formula, system, functional, remark, E_ads of the reactant prior to reaction (more negative = stronger binding) [eV], reaction energy relative to the separated reactants [eV]
clean Si(100)-p(2×2) with buckled dimers, "etch step CHF3(g) → CHF2 (on 1 Si) + F (on 1 Si) (CHF3 breaking its C-F bond), periodic surface cell, 1.18 nm² in area", RPBE//r²SCAN+rVV10, not checked against measurements, 0.09, -2.08